Calculations on Heusler LiRhGa2 (after r2SCAN structural relaxation) with LAK + Boltzmann transport with a constant mean free path (remark: not checked against measurements) yield an orbital MR (B ⊥ I, Bλ = 100 T nm, three-axis average) of 0.38 %, an orbital MR (B ⊥ I, Bλ = 1000 T nm, three-axis average) of 14 %, a three-axis-averaged longitudinal orbital magnetoresistance at Bλ = 100 T·nm of 0.24 % and a three-axis-averaged longitudinal orbital magnetoresistance at Bλ = 1000 T·nm of 9.9 %.
With HSE06 + transition-state theory with a kT/h prefactor, we obtain for a regular Zn-O bond near the interface of amorphous SiO2 on amorphous InGaZnO4 (0.6 Å into the amorphous SiO2 from interface 1, total charge 0, reaction: Zn-O + HCl → Zn-Cl + H-O) (remark: one path at one site in one model; not checked against measurements) a decadic logarithm of the forward rate constant in 1/s, corrected for zero-point energy, at 125 °C of -20.2, a decadic logarithm of the forward rate constant in 1/s, corrected for zero-point energy, at 400 °C of -6.4, a base-10 logarithm of the reverse rate constant (s⁻¹) including zero-point energy at 125 °C of 9.1 and a base-10 logarithm of the reverse rate constant (s⁻¹) including zero-point energy at 400 °C of 10.9.
With rev-vdW-DF2, we obtain for the reaction Ru(tmm)(CO)3(g) + 3 H2(g) → Ru(s) + C2H4(g) + 3 CO(g) + 2 CH4(g) (tmm: trimethylenemethane) (remark: this method missed its lab check, putting depositions too far uphill) a ΔE_el for the reaction of 0.34 eV, a reaction Gibbs energy at 200 °C with all gaseous species at partial pressures of 1 bar of -1.10 eV, a reaction Gibbs energy at 300 °C with all gaseous species at partial pressures of 1 bar of -1.45 eV and a reaction Gibbs energy at 400 °C with all gaseous species at partial pressures of 1 bar of -1.79 eV.
Calculations on sulfur on a nitrogen site at an I1-type (0001) stacking fault in aluminium nitride [P63mc] (charge state +1) with HSE06 on r²SCAN geometries (remark: not checked against measurements) yield a dopant segregation energy at the site closest to the fault plane, taken from the side of the polar fault with the lower dopant energy, negative values meaning segregation is favored of 0.007 eV and a dopant segregation energy at the most favorable site near the fault, taken from the side of the polar fault with the lower dopant energy, negative values meaning segregation is favored of -0.031 eV.
Calculations on SiHCl adsorbed on Si-terminated HfSi(210) (axes b < c < a) with rev-vdW-DF2 yield a net atoms-in-molecules (AIM) charge of the adsorbate of -0.53 e, a ΔWF on adsorption, 1.07 nm² per adsorbate of 0.08 eV and a highest harmonic vibrational frequency of the adsorbate of 2077 cm⁻¹.
With r²SCAN+rVV10, we obtain for wurtzite GaN with Mg on 33.3% of the cation sites and Nb on 16.7% of the cation sites (stress-free, one quasi-random Ga24Mg16Nb8N48 cell) a Ga effective coordination number of 3.8, an average first-shell bond length of Ga of 1.952 Å, a Nb effective coordination number of 3.9, an average first-shell bond length of Nb of 1.951 Å, a Mg effective coordination number of 3.9 and an average first-shell bond length of Mg of 2.054 Å.
With r²SCAN ΔSCF on r²SCAN+rVV10 geometries, we obtain for a Si atom (in Cl5Si2; bonded to 3 Cl and Si) of the adsorbed product of the step O-H* + Si2Cl6 → O-Si(SiCl3)Cl2* + HCl (SiCl3 = trichlorosilyl) on amorphous InGaZnO4 with 6.9 OH per nm² (coverage 0.86 per nm²) (remark: not checked against measurements; one small patch, and a learned potential made the glass; the surface is metastable, as it has a lower form; the product may have lower forms) a Si 2p3/2 core-level shift with respect to Si bound to 3 Cl and another Si in gaseous Si2Cl6 of -1.28 eV, a Si 2p3/2 chemical shift in the initial-state approximation, referenced to silicon bonded to 3 Cl and one Si in the free Si2Cl6 molecule of -0.42 eV and a ΔBE_final-state(Si 2p3/2) vs. Si bonded to 3 Cl and Si in Si2Cl6(g) of -0.86 eV.
Calculations on vacancy-mediated Zn diffusion on the Ta sublattice in θ-tantalum(III) nitride (path: the lowest for long-range travel within one plane) with r²SCAN (remark: not checked against measurements) yield a barrier height for migration of 2.89 eV, a migration volume ΔV_m = ∂E_m/∂P of 3.0 Å³, a strain derivative of the migration barrier for biaxial strain in the (001) plane (tensile positive) of -182 meV/%, a lowest (signed) strain coefficient of the migration energy among orientations, under uniaxial tension along [100] of -99 meV/% and an upper limit over orientations of the slope of hopping barrier versus tensile strain, uniaxial loading along [100] of 5 meV/%.
With PBEsol, we obtain for the rutile modification of TiO2 ((110) film clamped to the lattice of SnO2, space group Ima2, the ideal rutile cell's axes a ≤ b, single domain at 0 K and fixed strain) (remark: the same calculation in r2SCAN+rVV10 missed its lab check; the cell is polar, so this may be a frozen ferroelectric's response; undoped rutile TiO2 comes out much too soft) a minimum eigenvalue of the total (electronic + ionic) dielectric tensor of 37.8, an intermediate principal static dielectric constant of 62.0 and a highest principal value of the static permittivity tensor of 119.
With rev-vdW-DF2//r²SCAN+rVV10, we obtain for HF adsorbate on the clean (110) face of rutile-structured SnO2 (coverage 0.78 per nm², reacted: split into F (on Sn) and H (on O), 1 F-H bond opened) (remark: not checked against measurements; depends on the slab's thickness) a reactive chemisorption energy, gas-phase reference (negative = exothermic) of -1.93 eV.
With PBE0-D3(BJ), we obtain for the gas-phase reaction Nb(NtBu)(OMe)3 → Nb(NtBu)(OMe)2 + OMe a d_reactant(Nb-O), leaving ligand of 1.898 Å, a total WMBO to the leaving ligand of 0.89, a reciprocal of the compliance constant of the bond that breaks of 368 N/m, a sum of Bader atomic charges over the leaving ligand in the reactant of -0.60 e and a vertical bond dissociation energy, electronic energy only of 465 kJ mol⁻¹.
Calculations on the reaction N-H* + Hf(OiPr)4 → N-Hf(OiPr)3* + iPrOH (Hf(OiPr)4 = tetraisopropoxohafnium) on β-Si3N4(0001) with 6.0 OH and 6.0 NH per nm² (1.50 nm² cell) with HSE06-D3(BJ)//r²SCAN+rVV10 (remark: r2SCAN+rVV10 missed its lab check on barriers; a lower path may exist; the slab has a lower form) yield a ΔE‡ (from the adsorbed state) of 1.14 eV and a saddle-point energy relative to the isolated reactants of -0.52 eV.
Calculations on a slab model of the tetragonal ZrO2 (100) surface (P42/nmc, free-standing, 8 cation layers) (3.6 x 3.6 x 5.2 Å reference cell for hkl, uncovered surfaces) with LDA on r²SCAN+rVV10 geometries (remark: not checked against measurements) yield a parent bulk phase energy with the monoclinic (P21/c) bulk set to zero of 54.7 meV per cation.
Calculations on Mo(CO)3/t-MoSi2(112) (Si-terminated) with RPBE//rev-vdW-DF2 (remark: the same calculation in rev-vdW-DF2 missed its lab check) yield a formation energy relative to Mo(s), CH4(g), H2O(g) and H2(g) of 4.59 eV.
Calculations on the surface reaction CHCHCHCHCHC_ads → CHCHCCHCHC_ads + H_ads on single-crystal Co(0001) with rev-vdW-DF2 (remark: not checked against measurements) yield a Δ_rE for separately adsorbed species of 0.05 eV.
Calculations on the reaction of H2O2 with GaF2(H2O)–OGa(OH)2(H2O) (model compound for Ga2O3) in water that cleaves the Ga–O linkage but not the reagent's O–O bond (3 additional explicit H₂O, etchant at 1 mol L⁻¹, path starting with binding of the new group at the metal center) with B3LYP-D4/C-PCM (remark: this method missed its lab check; the metal has fewer neighbors than in many solids, so may react far more easily than its film; the metal may hold too few waters; ωB97M-V's barriers on metals are below measured ones; forms with a further bridge, which can be much lower, were left out) yield a Gibbs free energy rise ΔG (25 °C, between the two barrier-defining points of ωB97M-V) of 44.6 kJ mol⁻¹.
With transition-state theory on rev-vdW-DF2//r²SCAN+rVV10, we obtain for the reaction Ru(dmbd)(CO)3 → Ru(dmbd)(CO)2* + CO* (Ru(dmbd)(CO)3 = tricarbonyl(2,3-dimethylbutadiene)ruthenium) at a full inhibitor layer of pyridine (bound by pyridine → C5H4N* + ½ H2; 4.7 per nm²) on bare copper(111) (surface cell area 1.48 nm², p = 10 Pa) (remark: not checked against measurements; from a constrained structure, not a true saddle; the final products' energy is unknown; with estimated vibrations) a log10 of the site-normalized net reaction rate in s⁻¹ at 150 °C, with competing channels neglected of -41.4, a log10 of the site-normalized net reaction rate in s⁻¹ at 250 °C, with competing channels neglected of -34.2 and a log10 of the site-normalized net reaction rate in s⁻¹ at 350 °C, with competing channels neglected of -29.2.
Calculations on the reaction Hf(C2H5)* + 3 F* → Hf vacancy + HfF3(C2H5)(g) at a top Hf atom (originally bonded to already come out onto the surface, 6.3 Å from its site, and has 6 F) on fluorinated (-111)-oriented slab of monoclinic HfO2 with 18.3 × 10¹⁴ fluorine atoms per cm² (rebuilt surface, 1.31 nm² simulation cell) with ωB97M-V//r²SCAN+rVV10 (remark: not checked against measurements; the surface has many rebuilt forms, and lower ones may exist; the surface is metastable, as it has a lower form) yield a ΔE_des of the etch product of 2.93 eV.
With HSE06 on r²SCAN geometries, we obtain for a Ga atom (with a share of the trapped electrons; neighbours O at 1.87, 1.94, 1.97 and 2.32 Å; nearest metal In at 2.78 Å; 1.45 Å from the defect) at an O vacancy (charge 0; the missing O was bonded to 2 In and 1 Ga; nearest metals Ga at 1.4 Å, In at 1.8 Å, In at 2.3 Å, Zn at 2.7 Å and Zn at 3.4 Å) in amorphous In-Ga-Zn oxide (In:Ga:Zn = 4:2:3) (remark: such values missed their lab check; a learned potential made the glass; the sign means little, as η is near 1) a gallium-71 quadrupolar coupling C_Q of -12.8 MHz and an EFG tensor asymmetry of 0.82.
With transition-state theory on PBEsol with r²SCAN+rVV10's prefactor, we obtain for a single Cu adatom on monolayer 1T-PtSe2 (remark: the same calculation in r2SCAN+rVV10 missed its lab check on barriers; only a scale, as the barrier is under 3 kT) a hop frequency per pathway in the easiest direction at 400 °C of 1.2e+11 s⁻¹.
With r²SCAN, we obtain for vacancy-mediated Fe diffusion on the Ga sublattice in gallium mononitride (path: the lowest for long-range travel within one plane, charge -3) (remark: a rival form or path lies close; not checked against measurements) a migration volume ΔV_m = ∂E_m/∂P of -2.8 Å³.
With r²SCAN+rVV10//rev-vdW-DF2, we obtain for adsorbed AlBr on W(110) (remark: the same calculation in rev-vdW-DF2 missed its lab check) a binding energy to the surface (negative if bound) of -3.41 eV and a formation energy referenced to solid Al and gas-phase HBr and H2 of -2.67 eV.
Calculations on the gas-phase dissociation Mo(O)MeCl⁺ → MoMeCl⁺ + O with ωB97M-V//ωB97X-D3(BJ) (remark: not checked against measurements; unsure, as CCSD(T) disagrees) yield a dissociation energy at 0 K of 6.05 eV.
With PBEsol ΔSCF on HSE06 geometries, we obtain for an Al atom (bonded to 4 O at 1.78 to 1.88 Å; 2.0 Å from the defect's centre; 4.9 Å into the amorphous Al2O3 from the interface at the Ga face (0001) of Al0.25Ga0.75N) at an O vacancy (charge 0; 3.9 Å into the amorphous Al2O3 from the interface at the N face (000-1) of Al0.25Ga0.75N) in a stack of Al2O3 film on the Al0.25Ga0.75N(0001) substrate (remark: atoms' shifts narrowly missed their lab check; one small model of the interface; the glass has partly ordered; the frozen core made Al's shifts 12% off in test molecules; includes this model's interface dipole) a shift in the aluminum 2p core-electron binding energy from its mean inside the pristine Al0.25Ga0.75N of 0.60 eV, an Al 2p ΔBE (initial-state part, ref. mean BE inside Al0.25Ga0.75N without the defect) of 0.27 eV and a contribution of final-state effects to the aluminum 2p XPS peak shift from the mean position inside the Al0.25Ga0.75N without the defect of 0.33 eV.
With rev-vdW-DF2//r²SCAN+rVV10, we obtain for the reaction [CHO2]* + MoO2Cl2 → Cl* + [CHO2]MoO2Cl* at a full inhibitor layer of HCOOH (bound by HCOOH + OH* → CHO2* + H2O; 4.5 per nm²) on amorphous Al2O3 with 7.2 OH per nm² (1.11 nm² cell) (remark: not checked against measurements; one patch of a glass that a learned potential made; other bonds change too; the slab has a lower form) an E(adsorbed products) − E(separated reactants) of -0.37 eV.
With LAK + Boltzmann transport with a constant relaxation time, we obtain for Rb2LaNb2O7 [Cmcm] (r2SCAN-optimized geometry, lattice parameters a > b > c) (remark: the same calculation in r2SCAN missed its lab check on Hall coefficients for a constant mean free path; the mean Hall coefficient's sign depends on the scattering that is assumed; may not be converged; so anisotropic that a polycrystal's value can lie far from the mean; numerically unsure, as it hardly conducts in one direction) an ordinary Hall coefficient for B ∥ a and ω_cτ ≪ 1 at 295 K (R_H < 0 for electrons) of -11.3 ×10⁻¹⁰ m³/C, a normal Hall coefficient at 295 K (low field along b, negative for n-type conduction) of 11.0 ×10⁻¹⁰ m³/C, a weak-field ordinary Hall constant at 295 K for a c-axis field (positive if hole-like) of 5.63 ×10⁻¹⁰ m³/C and a directional mean of the ordinary Hall coefficient for ω_cτ ≪ 1 at 295 K (R_H < 0 for electrons) of 1.78 ×10⁻¹⁰ m³/C.
Calculations on an O atom (bonded to 3 In and 1 Zn; 2.53 Å from the defect) at an O vacancy (charge 0; the missing O was bonded to 1 In, 1 Ga and 1 Zn; nearest metals Zn at 1.5 Å, Ga at 1.7 Å, In at 2.7 Å, Zn at 3.2 Å and Zn at 3.4 Å) in amorphous In-Ga-Zn oxide (In:Ga:Zn = 5:1:6) with r²SCAN (remark: not checked against measurements; a learned potential made the glass; it may ionize in a larger cell; with the core hole its sign may differ) yield an O 1s binding energy shift in the initial-state approximation, relative to the O mean in the pristine film of 0.49 eV and a change in the atom's initial-state O 1s binding energy on introducing the defect of -0.18 eV.
Calculations on polar orthorhombic (space group No. 29) Hf0.5Zr0.5O2 co-substituted with Gd (6.25% of cation sites) and Sc (6.25% of cation sites) plus compensating O-site vacancies (3.12% of O sites) (zero stress, single Hf14Zr14Gd2Sc2O62 SQS, homogeneous polarization switching via Pbcm, O ions crossing the cation planes) with HSE06 on r²SCAN+rVV10 geometries (remark: the polar phase is strongly distorted; 4f levels left out) yield a calculated E_g (at the transition state) of 5.1 eV.
With PBEsol on r²SCAN geometries, we obtain for an extra Y atom in hydrogenated amorphous silicon nitride (SiN:H) with 20% H (Fermi level at mid-gap) (remark: not checked against measurements; the glass is a bond-switching model) a minimum-energy charge state q of 1 e.
Calculations on the reaction 3 Ni(EtCp)2(g) + AlCl3(g) → Ni3Al(s) + 6 cyclo[C(CHCH3)CHCHCHCH](g) + 3/2 H2(g) + 3 HCl(g) with ωB97M-V with measured sublimation enthalpies and rev-vdW-DF2's formation energy of the solid (remark: this method missed its lab check) yield a heat of reaction at 298 K (ΔH) of 6.09 eV.
Calculations on an O atom (of a hydroxyl; neighbours Ga at 1.93 Å (which has 4 O), Zn at 2.01 Å (5 O), In at 2.30 Å (6 O); H at 0.974 Å; 0.97 Å from the defect) at interstitial H (charge -1; as a hydroxyl; nearest metals Ga at 2.3 Å, Zn at 2.5 Å, In at 2.7 Å, In at 2.8 Å and Zn at 2.8 Å) in amorphous In-Ga-Zn oxide (In:Ga:Zn = 2:1:1) with LAK ΔSCF on r²SCAN geometries (remark: a learned potential made the glass; it may ionize in a larger cell; metals trap two of the electrons, and in HSE06 such forms are almost never as stable as charge +1; includes a lasting rearrangement of the glass; without the cell's charged background, about 0.2 eV higher per unit of positive charge) yield a ΔE_B(O 1s) with respect to the pristine-film O average of 2.37 eV.
With DD-r²SCAN, we obtain for Mg replacing Ga in beta-gallium sesquioxide [C2/m] (minimum-energy configuration at every charge state) (remark: the supercell may bias an open shell's anisotropy; not checked against measurements) a ∂E^f/∂ε_biax, (001) plane, tensile ε > 0, q = +1, E_F = VBM of -127 meV/% and a ∂E_form/∂ε for [100] uniaxial loading with free lateral relaxation, tensile strain positive, charge +1, Fermi energy at the VBM of -44 meV/%.